Simulation summary

When the (111) surface plane of L12 MnNi₃ (8.2 Å film) is calculated with MEAM (force field), the surface energy is 1.6 J/m².
When the (0001) surface plane of CrSi2-type HfSn₂ (7.6 Å film) is calculated with PET-MAD-S 1.6 (machine-learned potential), the surface energy is 1.3 J/m².
When the (110) surface plane of Al₃CoNi₂ (space group P4/mmm) (8.0 Å film) is calculated with MEAM (force field), the surface energy is 1.5 J/m².
When the (110) surface of TaNbTc2 (space group Fm-3m) (6.8 Å film) is calculated with DFT-PBE, the surface energy is 2.9 J/m².
When the (10-10) surface of SbTe (space group P-3m1) (8.7 Å film) is calculated with PW91 (remark: doubtful: it includes the strain energy of another functional's geometry), the surface energy is 0.5 J/m².
We ran DFT (LDA) on the (100) surface plane of As₂CaCo₂ (space group I4/mmm) (8.0 Å film) (remark: doubtful: it includes the strain energy of another functional's geometry) and found that its surface energy is 1.3 J/m².
When the (001) surface plane of MoSi₆W₂ (space group Fmmm) (6.8 Å film) is calculated with DFT-PBEsol, the surface energy is 2.6 J/m².
We ran DFT-PBE on the (001) surface plane of ordered Hf₀.₅Zr₀.₅O₂ (space group P2₁/c) (5.4 Å film) and found that its surface energy is 1.2 J/m².
When the (100) surface plane of HfN₆Ti₅ (space group C2/m) (13.5 Å film) is calculated with MACE-MPA-0 (machine-learned potential), the surface energy is 2.5 J/m².
When the (100) surface of LiMnAs (space group P4/nmm) (3.8 Å film) is calculated with DFT-PBE (remark: not the ground state; doubtful: it includes the strain energy of another functional's geometry), the surface energy is 0.7 J/m².
We ran revPBE on the (100) surface plane of ordered Zr₀.₂₅Hf₀.₇₅O₂ (space group Cmmm) (10.3 Å film) (remark: doubtful: it includes the strain energy of another functional's geometry) and found that its surface energy is 1.0 J/m².
We ran PET-OMat-S (machine-learned potential) on the (001) surface plane of BiS₂ (space group C2/m) (4.4 Å film) and found that its surface energy is 0.1 J/m².
We ran rev-vdW-DF2 on the (001) surface of ZrTi2N3 (space group Immm) (9.3 Å film) and found that its surface energy is 3.1 J/m².
We ran DFT-PBE on the (100) surface of LaZn2InAs (space group P4/nmm) (7.1 Å film) and found that its surface energy is 0.6 J/m².
Experiment gives Cu0.2Au0.8 (alloy) a mean surface energy of 1.14 J/m² (1123 K). We ran DFT-PBEsol on the (10-11) surface of Au4Cu (space group R-3m) (5.0 Å film) (remark: doubtful: it includes the strain energy of another functional's geometry) and found that its surface energy is 1.5 J/m².
We ran DFT-r2SCAN on the (11-20) surface of Cr2SbTe (space group P-6m2) (8.0 Å film) (remark: doubtful: it includes the strain energy of another functional's geometry) and found that its surface energy is 0.7 J/m².
We ran DFT (LDA) on the (010) surface plane of ordered Mg₀.₈Zn₀.₂O (space group Immm) (8.4 Å film) (remark: doubtful: it includes the strain energy of another functional's geometry) and found that its surface energy is 1.3 J/m².
We ran DFT-PBE on the (010) surface plane of CN₃Nb₂Ta₂ (space group C2/m) (7.5 Å film) (remark: doubtful: it includes the strain energy of another functional's geometry) and found that its surface energy is 2.9 J/m².
When O2Ti (rutile, P42/mnm) is measured, the mean surface energy is 2.2 J/m² (anhydrous surface). When the (110) surface plane of rutile O₂Ti (13.0 Å film) is calculated with DFT (LDA) (remark: doubtful: it includes the strain energy of another functional's geometry), the surface energy is 0.8 J/m².
When the (112̄0) surface plane of CuGaSTe (space group R3m) (6.0 Å film) is calculated with PET-OMAD-S+D3(BJ) (machine-learned potential), the surface energy is 0.6 J/m².
We ran revPBE on the (100) surface plane of matlockite ClFPb (10.2 Å film) (remark: doubtful: it includes the strain energy of another functional's geometry) and found that its surface energy is 0.1 J/m².
Measurements on Sn (I41/amd) find a mean surface energy of 0.685 J/m² (in Sn vapour, wire stretching). We ran DFT-PBEsol on the (100) surface plane of bct Sn (space group I4/mmm) (6.0 Å film) and found that its surface energy is 0.5 J/m².
When the (010) surface plane of PbSr (space group Cmcm) (12.2 Å film) is calculated with DFT-PBE (remark: doubtful: it includes the strain energy of another functional's geometry), the surface energy is 0.3 J/m².
We ran DFT-PBE on the (112̄0) surface plane of PbS₂Sn (space group R3̄m) (8.4 Å film) and found that its surface energy is 0.2 J/m².